Computed values

[DFT (r2SCAN)] Mo in Im-3m, free-standing 0.44 nm diameter [100] nanowire, 3 atoms per repeat (remark: not checked against measurements; partly reconstructed from the ideal cut; magnetic here, unlike the bulk, perhaps spuriously): energy per atom relative to the bulk crystal at 0 K = 2.881 eV/atom, excess energy per unit nominal surface area at 0 K = 3.21 J m⁻²
[r2SCAN ΔSCF on r2SCAN+rVV10 geometries] hydroxylated α-Al₂O₃(0001) termination with 15.3 μ-OH/nm², O atom (bonded to C and Sn; accepting an H bond from O; one of 4 alike) of intact adsorbed Sn(OMe)4, adsorbed at an areal density of 0.73/nm² (remark: not checked against measurements): core-level O 1s binding-energy shift (relative to O bonded to C and Sn in gaseous Sn(OMe)4) = -1.68 eV, initial-state part of the O 1s shift (relative to O bonded to C and Sn in gaseous Sn(OMe)4) = -0.77 eV, final-state (screening) part of the O 1s shift (relative to O bonded to C and Sn in gaseous Sn(OMe)4) = -0.91 eV
[LAK on r2SCAN geometries] gallium zinc oxide (amorphous, 1 Ga per 2 Zn), Ga atom (bonded to 5 O; 3.88 Å from the defect) at interstitial H (charge -1; as H on metal; nearest metals Zn at 1.7 Å, Zn at 1.7 Å, Zn at 2.6 Å, Ga at 2.6 Å and Zn at 3.4 Å) (remark: such values missed their lab check; a learned potential made the glass; usually not the lowest form at this charge): ⁷¹Ga NMR quadrupolar coupling parameter C_Q = 7.7 MHz
[DFT (r2SCAN)] titanium in P6₃/mmc, no. 194, (0001) intrinsic stacking fault with ...ABABCBCB... stacking, εxx = εyy = −2%, with x and y in the plane (remark: not checked against measurements): fault energy per unit area = 179 mJ/m²
[r2SCAN+rVV10] monoclinic ZrO₂ (P21/c) alloyed with Al and Ta at 6.25% and 6.25% of the metal sites, respectively, film constrained in plane to the (001) net of the polar phase, biaxially strained by 0%, own lowest-energy orientation, alloy modeled by one Zr₂₈Al₂Ta₂O₆₄ SQS (remark: not checked against measurements): average low-frequency dielectric constant at constant strain = 20.5, static κ normal to the film at fixed strain, long axis out-of-plane, 2-fold axis in-plane = 16.9, one third of the trace of the optical dielectric tensor = 4.89, minimum principal value of the static relative permittivity tensor at fixed strain = 16.7, intermediate principal low-frequency dielectric constant at constant strain, ionic plus electronic = 22.3, ε_max^S (static, largest principal value) = 22.4
[PBE0-D3(BJ)/SMD//B3LYP-D4 with no outer waters] aqueous conversion of [Ru(C5H8NO4)(OH)(H2O)3]⁺ (octahedral, doublet, ligand bound by 1 amine N and 1 carboxyl O, protonated at carboxyl O) to [Ru(C5H7NO4)(H2O)3]⁺ (octahedral, doublet, ligand bound by 1 amine N and 2 carboxyl O), balanced by liquid water; ligand, in any protonation state: L-glutamate (remark: not checked against measurements): standard Gibbs energy change at 25 °C = -6.6 kJ mol⁻¹
[r2SCAN-D4//ωB97X-D3(BJ)] gaseous LaBr2⁻, singlet, anion of: lanthanum dibromide: E(triplet) − E(singlet) = 0.10 eV
[ωB97M-V without VV10//ωB97X-D3(BJ)] gaseous HfCl2, name: hafnium dichloride (remark: not checked against measurements): orientationally averaged static electronic polarizability = 12.6 Å3